DFT results

PBE+D3(BJ) gives the (100) face of Ca2Au2Pb (space group P4/mbm, tetragonal) (film 11.7 angstroms in thickness) a workfunction of 2.91 eV.